1. Zn2GaSbN4 (space group No. 82): HSE calculated least direct gap 1.79 eV
2. potassium copper phosphide K2CuP (space group No. 63): r²SCAN electronic permittivity by r2SCAN 5.79
3. indium gallium sulfide InGaS3 (space group No. 40): HSE06+D3 volume 22.4 Å³/atom
4. Bi2O2ICl (space group No. 99): r2SCAN+rVV10 density-of-states mass of the electrons 0.44 mₑ, electron mass in the lightest direction 0.29 mₑ, electron mass in the heaviest direction 1.05 mₑ, electrons' distance to the next band at their edge 0.69 eV, density-of-states mass of the holes 3.25 mₑ, hole mass in the lightest direction 0.52 mₑ
5. La3Cu2 (space group P4/mbm): r²SCAN volume 26.9 Å³/atom
6. gallium iridium sulfide Ga3IrS3 (space group No. 8): r2SCAN+rVV10 density 6.54 g/cm³, energy above competing phases -29 meV/atom, cohesive energy 4.44 eV/atom
7. CaLa2O3Te (space group No. 12): r²SCAN electronic permittivity by r2SCAN 5.17
8. indium titanium tantalum oxide InTiTaO6 (space group No. 7): strained cells' stresses (r2SCAN) longitudinal modulus, as AMSET was given it 300 GPa
9. Ca3MgGe5O14 (space group No. 150): r²SCAN net moment 0.00 μB/atom
10. BaZnF4 (space group I41/a): r²SCAN (remark: without LO-TO splitting) top optical phonon 481 cm-1
11. olivine-type cadmium orthogermanate: r²SCAN energy of formation -1.57 eV/atom
12. RbCdAs3O6 (space group Pbcm): r²SCAN volume 19.5 Å³/atom
13. defect chalcopyrite HgAl2S4: r2SCAN, averaged at 300 K mean hole mass 2.34 mₑ
14. ZrOsSb (space group F-43m): r²SCAN volume 21.3 Å³/atom
15. Lu4Nb3SbO16 (space group No. 5): r²SCAN net moment 0.00 μB/atom
16. PbSn2O6 (space group Cm), temperature: 300: Boltzmann equation in r2SCAN mean lattice thermal conductivity at 300 K by the Boltzmann equation in r2SCAN 14.87 W/(m K)